DFT results

formula & system & theory & remark & shortest Mo–Rh interatomic distance [Å] & QTAIM (Bader) atomic charge of the Mo solute [e] & normal expansion relative to the clean grain boundary [Å] \\
\hline
Mo at the Σ3 (112)[1-10] symmetric tilt grain boundary in fcc Rh & substituting for Rh, 1.41 solute atoms per nm² & DFT (r2SCAN) & the solute's site lies off the boundary plane & 2.56 & 1.07 & 0.01 \\